Computed values

## tausonite (STO), yttrium incorporated on the titanium sublattice
DD-RSH-CAM results
remark: a lower state may be missing; the carriers may be the host's own; a charge may not be stable; this method missed its lab check
transition level ε(0/+) measured from the VBM: 0.34 eV
transition level ε(0/+) measured down from the CBM: 3.93 eV

## the reaction CHNC* → CNC* + H* on Co(0001)
rev-vdW-DF2 results
remark: this method missed its lab check
forward barrier E_a,fwd, referenced to the adsorbed reactant: 0.63 eV

## Si–O bond cleavage in Si(OSiH3)2F-OSiH3 (SiO2 cluster model) by HF with HCl in aqueous solution, associative reaction path, 1 M etchant as a preformed complex, 3 added explicit waters
LC-ωPBE-D3(BJ)/SMD//B3LYP-D4 results
remark: this method missed its lab check
ΔG_RC relative to isolated reactants (T = 25 °C): 26.5 kJ/mol
G(TS1) − G(separated reactants) for Si–F bond formation with H transfer at 25 °C: 65.3 kJ/mol
ΔG for forming the first intermediate, an adduct, from the separate reactants at 25 °C: 53.4 kJ/mol
TS2 free energy referenced to the free reactants (H-transfer step, T = 25 °C): 53.2 kJ/mol
ΔG(separated reactants → adduct Int2) at 25 °C: 49.2 kJ/mol
free energy of the product complex with respect to the isolated reactants at 25 °C: 32.0 kJ/mol

## gas-phase ion-pair formation e⁻ + IrMeCl → IrMe⁺ + Cl⁻ + e⁻
B2GP-PLYP-D3(BJ)//ωB97X-D3(BJ) results
remark: not checked against measurements; a ground state's spin is unsure
minimum energy thermochemically required for the reaction at 0 K: 8.12 eV

## complex of B-for-Al and Sc-for-Al substitutions at a (21-30)-plane 180° domain wall in the wurtzite phase of AlN, stepped IDB* (a kink each 2½ cells), propagating through movement of those kinks, net defect charge 0, defect coordinates (0.333, 0.667, 0) and (-0.667, -0.333, 0) referred to the cell of the nonpolar parent phase, one defect in each 82 Å² of wall
r²SCAN on r²SCAN+rVV10 geometries results
remark: not checked against measurements
maximum cumulative energy rise as the domain wall passes the defect, easier direction: 1.294 eV
E_a for domain-wall motion past the defect (overall, hard direction): 1.294 eV
domain-wall motion barrier without the defect, for the same wall area: 1.027 eV

## reaction SiH* → H* + Si* on Ru/Si-terminated CsCl-type RuSi(110)
rev-vdW-DF2 results
remark: not checked against measurements
energy of reaction with all species adsorbed separately: 0.17 eV

## amorphous In-Ga-Zn-O (In:Ga:Zn = 3:1:1), O atom (bonded to 2 In, 1 Ga and 1 Zn; 3.56 Å from the defect) at an O vacancy (charge 0; the missing O was bonded to 2 In and 1 Zn; nearest metals In at 1.3 Å, In at 2.2 Å, Zn at 2.8 Å, Ga at 3.2 Å and In at 3.5 Å)
HSE06 on r²SCAN geometries results
remark: such values missed their lab check; a learned potential made the glass; includes a lasting rearrangement of the glass
¹⁷O NMR quadrupolar coupling parameter C_Q: -4.24 MHz

## trigonal Te (P3121), interstitial O, with the pure elements as reservoirs
rev-vdW-DF2 with HSE06 band edges results
remark: an unsure finite-size correction; a lower state may be missing; not checked against measurements
midgap formation energy: -0.56 eV
favoured charge state with the Fermi energy at the middle of the band gap: 0.00 e

## single sodium adatom on suspended monolayer GaS without defects, adatom at its binding site
r²SCAN+rVV10 results
remark: the spin state depends on the k-mesh
site-projected moment of Na (Hirshfeld scheme): 0.01 μ_B
N↑ − N↓: 1 μ_B

## amorphous In-Ga-Zn oxide (In:Ga:Zn = 2:1:3), In atom (bonded to 6 O; 3.48 Å from the defect) at an O vacancy holding two H (charge 0; as two H on metals; the missing O was bonded to 1 In and 2 Zn; nearest metals Zn at 2.2 Å, In at 2.2 Å, Zn at 2.4 Å, In at 2.9 Å and Zn at 3.2 Å)
HSE06 on r²SCAN geometries results
remark: such values missed their lab check, which had only other elements; a learned potential made the glass
¹¹⁵In nuclear quadrupole coupling constant (C_Q): -91 MHz

## Pca2₁ ZrO2 with 6.25% Si on the cation sites, lattice-matched to the polar phase's (111) plane under -2% biaxial strain, own minimum-energy orientation, cation disorder from a single Zr30Si2O64 SQS
r²SCAN+rVV10 results
remark: the best-oriented polar phase is strongly distorted
Si effective coordination number: 4.9
average length of bonds to Si: 1.734 Å
Zr effective coordination number: 6.4
average length of bonds to Zr: 2.119 Å
O effective coordination number: 3.0
average length of bonds to O: 2.074 Å

## clean (110) surface of InP, etch step NF3(g) → F (on 1 In) + NF2 (on 1 P) (NF3 breaking its N-F bond), 1.47 nm² supercell
r²SCAN+rVV10 results
remark: not checked against measurements
adsorption energy before reaction (negative if bound): -0.27 eV
ΔE from the separated reactants to the product: -2.16 eV

## CH2CH2CHC/Ru(0001) adsorption system
r²SCAN+rVV10//rev-vdW-DF2 results
remark: the same calculation in rev-vdW-DF2 missed its lab check
energy of formation from CH4(g) and H2(g): 2.98 eV

## gaseous Ta((CH3)3CN)(N(CH3)2)2Cl
ωB97X-D3(BJ) results
dipole moment μ: 2.96 D

## Bi-doped 3C-SiC (F-43m, 7.6×10²⁰ cm⁻³, 1.56% of Si sites substituted), periodically doped with neutral impurities, r2SCAN cell parameters from before doping, excluding SOC
HSE06 on r²SCAN geometries results
remark: this method missed its lab check
E_F − E_V: 2.630 eV
m*_e,opt: 0.336 m0
unscreened Drude plasma energy: 1.76 eV

## wurtzite zinc oxide, phosphorus incorporated on the zinc sublattice, BTE-RTA, T = 300 K, q = +3, n_def = 1e20 cm⁻³, carrier-phonon scattering not included
HSE06 (partly with r²SCAN force constants) + T-matrix and Boltzmann transport results
remark: the same calculation in r2SCAN missed its lab check on dopants that give free carriers; the defect's scattering is probably a little low
phonon frequency at 50% cumulative lattice thermal conductivity: 1.4 THz
phonon mean free path Λ corresponding to a normalized cumulative thermal conductivity of 50%: 240 nm

## acetylacetone (enol) adsorbed on amorphous SiO2 with 4.1 OH per nm², intact molecule, surface coverage 0.69 nm^-2
ωB97M-V//r²SCAN+rVV10 results
remark: the same calculation in r2SCAN+rVV10 missed its lab check; one small patch, and a learned potential made the glass; the surface is metastable, as it has a lower form
E_ad (negative values indicate attraction to the surface): -1.16 eV

## an O vacancy with added NH near the interface of amorphous Al2O3 on amorphous InGaZnO4, 0.4 Å into the amorphous Al2O3 from interface 2
HSE06 results
remark: one site in one model; includes a wider rearrangement of the stack; an unsure charge correction; a lower structure may be missing; not checked against measurements
binding energy of NH relative to the free radical (Fermi energy at the a-InGaZnO4 conduction-band minimum, positive if favourable): 3.88 eV

## 3C-SiC (F-43m) with Ge on 6.25% of the C sites (3.0×10²¹ cm⁻³), periodic array of neutral dopants, at the undoped r2SCAN lattice, no spin-orbit coupling
TASK on r²SCAN geometries results
remark: not checked against measurements; the conduction band edge is ill-defined
energy shift on doping of the lowest component of the split conduction band minimum: -0.494 eV
spectral weight of the lowest CBM-derived level: 31 %
energy shift on doping of the second-lowest component of the split conduction band minimum: 0.139 eV
spectral weight of the second-lowest level of the split conduction band edge: 65 %

## amorphous In-Ga-Zn-O (In:Ga:Zn = 1:1:4), O atom (bonded to 1 Ga and 3 Zn; 3.67 Å from the defect) at an O vacancy holding one H (charge -1; as H on metal; the missing O was bonded to 1 In and 3 Zn; nearest metals Ga at 1.5 Å, In at 1.8 Å, Zn at 2.5 Å, Zn at 2.6 Å and Zn at 3.3 Å)
HSE06 on r²SCAN geometries results
remark: such values missed their lab check; a learned potential made the glass; metals trap two of the electrons, and in HSE06 such forms are almost never as stable as charge +1
¹⁷O NMR quadrupolar coupling parameter C_Q: 4.17 MHz

## C on Se's site in free-standing monolayer 1T-ZrSe2
HSE06 results
remark: one charge is never the lowest in HSE06 (negative U); such values missed their lab check
transition level ε(+/2+) measured from the VBM: 0.30 eV
transition level ε(+/2+) measured down from the CBM: 0.90 eV
charge-state transition energy E(+2/+1) on the absolute vacuum scale: -5.88 eV

## reaction Zn(C2H5)(acac)* → Zn(acac)* + C2H5* on Mo(110), acac: acetylacetonate
harmonic transition-state theory on r²SCAN+rVV10//rev-vdW-DF2 results
remark: the same calculation in rev-vdW-DF2 missed its lab check on barriers; a reactant or product has no intact minimum
log10 k_fwd (s⁻¹) at 200 °C: 7.6
log10 k_fwd (s⁻¹) at 300 °C: 8.3
log10 k_fwd (s⁻¹) at 400 °C: 8.7
log10 of the reactive sticking coefficient at 300 °C: 0.0

## gaseous TaCl4(StBu)⁻, doublet, anion of: (tert-butanethiolato)tetrachlorotantalum
ωB97X-D3(BJ) results
charge on the Ta atom from Hirshfeld population analysis (HPA): 0.40 e
lowest net atomic charge on Cl from Hirshfeld population analysis: -0.33 e
most positive Hirshfeld charge on a single Cl atom: -0.25 e
Hirshfeld charge on the tert-butanethiolato ligand: -0.28 e
Hirshfeld spin population on the Ta atom: 0.74
lowest Hirshfeld spin population on a single Cl atom: 0.01

## gas-phase reaction Nb2Br10 → 2 NbBr5
rev-vdW-DF2//PBE0-D3(BJ) results
remark: not checked against measurements
dissociation enthalpy (T = 298 K): 40.7 kJ/mol